r2SCAN gives rhombohedral AlCmO3 [R-3c] (at 600 K) a κ_L of 3.5 W/(m K), a phonon thermal conductivity of the isotopically pure crystal of 3.5 W/(m K), a lattice thermal conductivity including grain-boundary scattering (100 nm grains) of 3.3 W/(m K), a thermal diffusivity α (lattice only) of 0.98 mm²/s, a heat capacity at constant volume (C_v) of 3.61 MJ/(m³ K) and an anharmonic phonon linewidth as a percentage of phonon frequency (weighted by heat capacity) of 5.4.
r²SCAN+U and HSE06 gives BaGd2NiO5 [Immm] a static dielectric constant κ of 24.3.
r²SCAN+rVV10 and HSE06 gives orthorhombic Ba5Fe4S11 [Pmn21] a static dielectric constant κ of 12.9.
r²SCAN + SOC predicts that rhombohedral CoAuS2 [R-3m] (remark: The undoped crystal's own electrons and holes change the coefficient by 10 μV/K or more up to 10¹⁹ per cm³ at 600 K and up to 10²⁰ at 900 K, and the second set's often at heavier doping and lower temperature too. Those values, of which some even have their sign reversed, hang on the gap, and on giving electrons and holes the same relaxation time. r2SCAN usually makes a gap too narrow. HSE06 gives these bands a gap of 1.19 eV) has an intrinsic Seebeck coefficient at 300 K of -301 μV K⁻¹, an intrinsic Seebeck coefficient at 600 K of -213 μV K⁻¹ and an intrinsic Seebeck coefficient at 900 K of -176 μV K⁻¹.